When GaBP2 in P-4m2, No. 115 is calculated with PET-OMAD-S (machine-learned potential) (remark: doubtful: the cell and its end members may not have kept one structure), the energy of mixing from BP and GaP in the F-43m structure is 202.9 meV/atom. We ran PBE+D3 on Ga3BP4 in P-43m, No. 215 (remark: doubtful: it includes the strain energy of another functional's geometry) and found that its energy of mixing from BP and GaP in the F-43m structure is 144.3 meV/atom.